compound	case	theory	remark	WF [eV]
La₂C₂IBr	neutral V(La) (5-fold site) in a sheet, 24-atom cell	PBEsol	doubtful	4.47